DFT results

With PBE+D3(BJ), we obtain for the (11-20) surface of CuPt-ordered Ga2AsSb (R3m, No. 160) (4.2 Å film) an EA of 3.83 eV.

Calculations on the neutral Be vacancy (10-fold site) in Be12Ti (C2/m, No. 12) (26-atom cell, Ti-rich) with PBEsol yield a defect formation energy of 1.59 eV.

Calculations on WSiC2 (P3m1, No. 156) with PET-MAD-S 1.6 (machine-learned potential) yield a VRH shear modulus G of 92.49 GPa, a VRH-averaged elastic modulus E of 245.3 GPa, a C11 of 383.1 GPa, a C12 of 150.2 GPa, a C13 of 138.5 GPa and a C33 of 508.0 GPa.

With PET-OMat-S+D3(BJ) (machine-learned potential), we obtain for a neutral Se-on-W antisite defect (site 1 of 2) in W3MoSe8 (P-6m2, No. 187) (36-atom cell, from the pure elements) a defect formation energy of 4.23 eV.

With PBE, we obtain for VNiSi (F-43m, No. 216) a density of states N(E) averaged over approximately EF ± 0.2 eV of 1.327 states/eV per atom, a mean Fermi velocity ⟨vF⟩ of 1.348 10⁵ m/s, a spin polarization near EF of 83.11 %, a VRH shear modulus G of 72.50 GPa, a VRH-averaged elastic modulus E of 190.1 GPa and a C11 of 242.3 GPa.

With PBEsol, we obtain for the (100) surface of BaPtSi3 (I4mm, No. 107) (4.4 Å film) a surface energy σ of 0.99 J m⁻².

Calculations on Cd3ZnSe2Te2 (Cmm2, No. 35) with Stillinger-Weber (force field) yield a VRH shear modulus G of 25.11 GPa, a VRH-averaged elastic modulus E of 64.82 GPa, a Hill-averaged Poisson ratio of 0.290, a polycrystalline longitudinal sound velocity of 3.839 km s⁻¹, a transverse sound velocity vt of the polycrystalline aggregate of 2.086 km s⁻¹ and a θD from the mean sound velocity of 224.6 K.

With HSE06@PBE, we obtain for the (001) surface of low cristobalite (silicon dioxide) (5.3 Å film) an EA of 4.30 eV. When SiO2 (amorphous) is measured, the electron affinity is 0.9 eV (300 K, approximate).